First-principles data

* chalcopyrite zinc tin antimonide, under uniaxial strain of -2% in the [110] direction: SOGGA (remark: without LO-TO splitting) ω_max(Γ) 213 1/cm